tetragonal barium iron arsenide in I4/mmm, -1.6% [001] uniaxial strain; DFT (PBE); DOS near EF (about ±0.2 eV) 0.667 states/eV per atom; strain energy Es 0.799 meV/atom; stress along the uniaxial loading direction (positive for tension) -0.849 GPa